First-principles data

* ZnTiWO₆ (space group No. 8), ε_[100] = +1%, uniaxial: DFT (LDA) (remark: doubtful) CBM effective mass 1.51 m0
* GeSi3 (space group P3m1), +2.4% biaxial strain in the (0001) plane, other dimensions held: DFT-PBEsol (remark: doubtful: the gap is so narrow that the bands may be inverted) CBM effective mass 0.12 m0
* MgCdHfGeO₆ (space group No. 146): TASK CBM effective mass 0.40 m0
* cesium silver antimony chloride double perovskite (space group No. 225), +2% isotropic strain within the (110) plane: DFT (LDA) CBM effective mass 0.34 m0
* Ga2AlN3 (space group Imm2): DFT-PBEsol CBM effective mass 0.21 m0
* SnSiO₄ (space group No. 4): optB86b-vdW CBM effective mass 0.58 m0
* LiBiTi2O6 (space group Pmm2): rSCAN (remark: doubtful) CBM effective mass 1.50 m0
* ScLuS₃ (space group No. 167): DFT-PBE (remark: doubtful) CBM effective mass 0.86 m0
* Mg₂CdO₃ (space group No. 12), under biaxial strain of +1.5% in the (100) plane, other dimensions fixed: DFT (LDA) CBM effective mass 0.26 m0
* K₄BePAs (space group No. 160), [11̄00]–[0001] shear strain: +3.38%: RPBE+D3 CBM effective mass 0.30 m0
* MgZn₂In₂O₆ (space group No. 160), +2.4% isotropic strain within the (0001) plane: DFT-PBE CBM effective mass 0.17 m0
* MgCdZn₂S₄ (space group No. 156): PBEsol+D3(BJ) CBM effective mass 0.16 m0
* ScInAlGaO₆ (space group No. 146), under biaxial strain of -2.25% in the (0001) plane, other dimensions fixed: DFT-PBEsol CBM effective mass 0.36 m0
* MgZnIn₄O₈ (space group No. 216): DFT-PBE CBM effective mass 0.20 m0
* Ca₂SbTaO₆ (space group No. 87), at a pressure of 2 GPa: r2SCAN+D3(BJ) CBM effective mass 0.57 m0
* rhombohedral molybdenum disulphide: r2SCAN+rVV10 (remark: doubtful) CBM effective mass 0.66 m0 [measured: MoS2 (P63/mmc): electron mass = 0.85 m_e (approximate, electron-doped surface layer, density of order 1e13 cm-2, ARPES)]
* B₁₂GeC₂ (space group No. 8), uniaxially strained by +2.4% along [001], zero transverse strain: rev-vdW-DF2 (remark: doubtful) CBM effective mass 0.43 m0
* scheelite-type hafnium germanate: DFT-r2SCAN CBM effective mass 0.78 m0
* Cd2Zn4S3Te3 (space group Cm), +1% biaxial strain in the (001) plane: DFT-r2SCAN CBM effective mass 0.14 m0
* Ag3AsO3 (space group R3c): AM05 CBM effective mass 1.16 m0
* double perovskite Cs2NaScCl6 (space group Fm-3m): DFT-PBE (remark: doubtful) CBM effective mass 3.47 m0
* In₂ClI (space group No. 38), +1.2% isotropic strain within the (001) plane: GLLB-SC CBM effective mass 0.31 m0
* YScAl₄N₆ (space group No. 8): mBJ CBM effective mass 0.99 m0
* Cs₅RbBr₆ (space group No. 10): PW91 CBM effective mass 0.33 m0